Computed values

Calculations on the gas-phase reaction ReI4 → ReI3 + I with a collision-limit estimate on ωB97M-V//PBE0-D3(BJ) (remark: not checked against measurements; a ground state's spin is unsure) yield a log10 of an upper bound on the high-pressure rate constant in s⁻¹ (200 °C) of -2.4, a log10 of an upper bound on the high-pressure rate constant in s⁻¹ (300 °C) of 1.1 and a log10 of an upper bound on the high-pressure rate constant in s⁻¹ (400 °C) of 3.5.
With a collision-limit estimate on ωB97M(2)//PBE0-D3(BJ), we obtain for the gas-phase reaction AlCl2(acac) → AlCl2 + acac (acac: acetylacetonato) (remark: not checked against measurements) a log10 of an upper bound on the high-pressure rate constant in s⁻¹ (200 °C) of -43.5, a log10 of an upper bound on the high-pressure rate constant in s⁻¹ (300 °C) of -32.3 and a log10 of an upper bound on the high-pressure rate constant in s⁻¹ (400 °C) of -24.4.
With a collision-limit estimate on PBE0-D3(BJ), we obtain for the gas-phase reaction Hf(NMe2)3(NEt2) → Hf(NMe2)2(NEt2) + NMe2 (remark: not checked against measurements) a log10 of an upper bound on the high-pressure rate constant in s⁻¹ (200 °C) of -21.5, a log10 of an upper bound on the high-pressure rate constant in s⁻¹ (300 °C) of -14.3 and a log10 of an upper bound on the high-pressure rate constant in s⁻¹ (400 °C) of -9.2.
With a collision-limit estimate on CCSD(T)//PBE0-D3(BJ), we obtain for the gas-phase reaction SO2Cl2 → SO2Cl + Cl (remark: not checked against measurements) a log10 of an upper bound on the high-pressure rate constant in s⁻¹ (200 °C) of -9.3, a log10 of an upper bound on the high-pressure rate constant in s⁻¹ (300 °C) of -4.6 and a log10 of an upper bound on the high-pressure rate constant in s⁻¹ (400 °C) of -1.3.
Calculations on the gas-phase reaction NbHCl4 → NbCl4 + H with a collision-limit estimate on CCSD(T)//PBE0-D3(BJ) (remark: not checked against measurements) yield a log10 of an upper bound on the high-pressure rate constant in s⁻¹ (200 °C) of -4.8, a log10 of an upper bound on the high-pressure rate constant in s⁻¹ (300 °C) of -1.1 and a log10 of an upper bound on the high-pressure rate constant in s⁻¹ (400 °C) of 1.5.
Calculations on the gas-phase reaction TaCl5 → TaCl4 + Cl with a collision-limit estimate on r2SCAN-D4//PBE0-D3(BJ) (remark: not checked against measurements) yield a log10 of an upper bound on the high-pressure rate constant in s⁻¹ (200 °C) of -22.6, a log10 of an upper bound on the high-pressure rate constant in s⁻¹ (300 °C) of -15.6 and a log10 of an upper bound on the high-pressure rate constant in s⁻¹ (400 °C) of -10.7.
With a collision-limit estimate on CCSD(T)//PBE0-D3(BJ), we obtain for the gas-phase reaction Ni(CO)3(PF3) → Ni(CO)2(PF3) + CO (remark: not checked against measurements; the program warned about an electronic state) a log10 of an upper bound on the high-pressure rate constant in s⁻¹ (200 °C) of 3.7, a log10 of an upper bound on the high-pressure rate constant in s⁻¹ (300 °C) of 6.3 and a log10 of an upper bound on the high-pressure rate constant in s⁻¹ (400 °C) of 8.2.
Calculations on the gas-phase reaction AlMe2Ph → AlMe2 + Ph with a collision-limit estimate on ωB97M(2)//PBE0-D3(BJ) (remark: not checked against measurements) yield a log10 of an upper bound on the high-pressure rate constant in s⁻¹ (200 °C) of -25.3, a log10 of an upper bound on the high-pressure rate constant in s⁻¹ (300 °C) of -17.6 and a log10 of an upper bound on the high-pressure rate constant in s⁻¹ (400 °C) of -12.1.
Calculations on the gas-phase reaction Ru(C5Me5)2 → Ru(C5Me5) + C5Me5 with a collision-limit estimate on r2SCAN-D4//PBE0-D3(BJ) (remark: not checked against measurements) yield a log10 of an upper bound on the high-pressure rate constant in s⁻¹ (200 °C) of -37.9, a log10 of an upper bound on the high-pressure rate constant in s⁻¹ (300 °C) of -27.1 and a log10 of an upper bound on the high-pressure rate constant in s⁻¹ (400 °C) of -19.6.
With a collision-limit estimate on CCSD(T)//PBE0-D3(BJ), we obtain for the gas-phase reaction SiMe3(hfac) → SiMe3 + hfac (hfac: hexafluoroacetylacetonato) (remark: not checked against measurements) a log10 of an upper bound on the high-pressure rate constant in s⁻¹ (200 °C) of -29.3, a log10 of an upper bound on the high-pressure rate constant in s⁻¹ (300 °C) of -20.6 and a log10 of an upper bound on the high-pressure rate constant in s⁻¹ (400 °C) of -14.5.
With a collision-limit estimate on r2SCAN-D4//PBE0-D3(BJ), we obtain for the gas-phase reaction Mn(CF3)(CO)5 → Mn(CO)5 + CF3 (remark: not checked against measurements) a log10 of an upper bound on the high-pressure rate constant in s⁻¹ (200 °C) of -5.0, a log10 of an upper bound on the high-pressure rate constant in s⁻¹ (300 °C) of -0.9 and a log10 of an upper bound on the high-pressure rate constant in s⁻¹ (400 °C) of 2.0.
Calculations on the gas-phase reaction GaEt3(PMe3) → GaEt3 + PMe3 with a collision-limit estimate on ωB97M-V//PBE0-D3(BJ) (remark: not checked against measurements) yield a log10 of an upper bound on the high-pressure rate constant in s⁻¹ (200 °C) of 10.3, a log10 of an upper bound on the high-pressure rate constant in s⁻¹ (300 °C) of 11.8 and a log10 of an upper bound on the high-pressure rate constant in s⁻¹ (400 °C) of 12.8.
Calculations on the gas-phase reaction SiMe3(NCO) → SiMe3 + NCO with a collision-limit estimate on ωB97M(2)//PBE0-D3(BJ) (remark: not checked against measurements) yield a log10 of an upper bound on the high-pressure rate constant in s⁻¹ (200 °C) of -39.8, a log10 of an upper bound on the high-pressure rate constant in s⁻¹ (300 °C) of -29.6 and a log10 of an upper bound on the high-pressure rate constant in s⁻¹ (400 °C) of -22.5.
Calculations on the gas-phase reaction AlMe2(NMe2) → AlMe2 + NMe2 with a collision-limit estimate on r2SCAN-D4//PBE0-D3(BJ) (remark: not checked against measurements) yield a log10 of an upper bound on the high-pressure rate constant in s⁻¹ (200 °C) of -21.1, a log10 of an upper bound on the high-pressure rate constant in s⁻¹ (300 °C) of -14.0 and a log10 of an upper bound on the high-pressure rate constant in s⁻¹ (400 °C) of -9.1.
Calculations on the gas-phase reaction Ir(allyl)(C2H4)2 → Ir(allyl)(C2H4) + C2H4 with a collision-limit estimate on PBE0-D3(BJ) (remark: not checked against measurements) yield a log10 of an upper bound on the high-pressure rate constant in s⁻¹ (200 °C) of 1.3, a log10 of an upper bound on the high-pressure rate constant in s⁻¹ (300 °C) of 4.3 and a log10 of an upper bound on the high-pressure rate constant in s⁻¹ (400 °C) of 6.4.
Calculations on the gas-phase reaction BH3(NH2Me) → BH3 + MeNH2 with a collision-limit estimate on PBE0-D3(BJ) (remark: not checked against measurements) yield a log10 of an upper bound on the high-pressure rate constant in s⁻¹ (200 °C) of 1.1, a log10 of an upper bound on the high-pressure rate constant in s⁻¹ (300 °C) of 4.0 and a log10 of an upper bound on the high-pressure rate constant in s⁻¹ (400 °C) of 6.0.
Calculations on the gas-phase reaction InMe3(NCMe) → InMe3 + MeCN (NCMe: acetonitrile) with a collision-limit estimate on PBE0-D3(BJ) (remark: not checked against measurements; at the collision or kT/h limit) yield a log10 of an upper bound on the high-pressure rate constant in s⁻¹ (300 °C) of 13.1.
Calculations on the gas-phase reaction NbOCl3 → NbOCl2 + Cl with a collision-limit estimate on CCSD(T)//PBE0-D3(BJ) (remark: not checked against measurements) yield a log10 of an upper bound on the high-pressure rate constant in s⁻¹ (200 °C) of -29.5, a log10 of an upper bound on the high-pressure rate constant in s⁻¹ (300 °C) of -21.3 and a log10 of an upper bound on the high-pressure rate constant in s⁻¹ (400 °C) of -15.5.
With a collision-limit estimate on ωB97M-V//PBE0-D3(BJ), we obtain for the gas-phase reaction WCl2(NH2)4 → WCl2(NH2)3 + NH2 (remark: not checked against measurements) a log10 of an upper bound on the high-pressure rate constant in s⁻¹ (200 °C) of -1.1, a log10 of an upper bound on the high-pressure rate constant in s⁻¹ (300 °C) of 2.3 and a log10 of an upper bound on the high-pressure rate constant in s⁻¹ (400 °C) of 4.6.
Calculations on the gas-phase reaction AlCl3(AsH3) → AlCl3 + AsH3 with a collision-limit estimate on CCSD(T)//PBE0-D3(BJ) (remark: not checked against measurements) yield a log10 of an upper bound on the high-pressure rate constant in s⁻¹ (200 °C) of 10.7, a log10 of an upper bound on the high-pressure rate constant in s⁻¹ (300 °C) of 11.8 and a log10 of an upper bound on the high-pressure rate constant in s⁻¹ (400 °C) of 12.6.
Calculations on the gas-phase reaction TeH(NHMe) → TeH + NHMe with a collision-limit estimate on CCSD(T)//PBE0-D3(BJ) (remark: not checked against measurements; spin-orbit coupling is treated only roughly) yield a log10 of an upper bound on the high-pressure rate constant in s⁻¹ (200 °C) of -3.3, a log10 of an upper bound on the high-pressure rate constant in s⁻¹ (300 °C) of 0.3 and a log10 of an upper bound on the high-pressure rate constant in s⁻¹ (400 °C) of 2.8.
With a collision-limit estimate on ωB97M-V//PBE0-D3(BJ), we obtain for the gas-phase reaction TaCl4(NHEt) → TaCl4 + NHEt (remark: not checked against measurements) a log10 of an upper bound on the high-pressure rate constant in s⁻¹ (200 °C) of -16.1, a log10 of an upper bound on the high-pressure rate constant in s⁻¹ (300 °C) of -9.9 and a log10 of an upper bound on the high-pressure rate constant in s⁻¹ (400 °C) of -5.6.
With a collision-limit estimate on ωB97M(2)//PBE0-D3(BJ), we obtain for the gas-phase reaction [BeMe2]2 → 2 BeMe2 (remark: not checked against measurements) a log10 of an upper bound on the high-pressure rate constant in s⁻¹ (200 °C) of 10.8, a log10 of an upper bound on the high-pressure rate constant in s⁻¹ (300 °C) of 11.9 and a log10 of an upper bound on the high-pressure rate constant in s⁻¹ (400 °C) of 12.7.
With a collision-limit estimate on ωB97M(2)//PBE0-D3(BJ), we obtain for the gas-phase reaction GaCl2(NMe2) → GaCl2 + NMe2 (remark: not checked against measurements) a log10 of an upper bound on the high-pressure rate constant in s⁻¹ (200 °C) of -15.6, a log10 of an upper bound on the high-pressure rate constant in s⁻¹ (300 °C) of -9.5 and a log10 of an upper bound on the high-pressure rate constant in s⁻¹ (400 °C) of -5.2.